VNbS4 (space group Cmmm), (010) facet, 12.4 Å film | PBE | average DOS within approximately ±0.2 eV of the Fermi level: 0.680 states/eV per atom